| compound | system | functional | remark | IR band intensity per simulation cell (sum over both field directions parallel to the surface) [km/mol] |
|---|---|---|---|---|
| α-cristobalite SiO<sub>2</sub>(101) with a single-silanol density of 4.9 nm⁻² | band of the bend of OH bonded to Hf (2 modes per cell) at the reacting site before the step Hf-O-H* + Zr(NMe2)4 → Hf-O-Zr(NMe2)3* + HNMe2 (earlier: HfCl4 binds at O-H and loses Cl as HCl, then H2O replaces the grafted group's Cl with OH, releasing HCl (three times)), slab model with a cell area of 1.6 nm² | PBEsol | not checked against measurements; less sure, as it couples to atoms that were held; rough, from few k-points | 600 |